Computed values

compound; symmetry; method; cell volume per atom [Å³/atom]
K₂Mg₄Sb₂Sn; I4/mmm; GGA-PBE; 30.5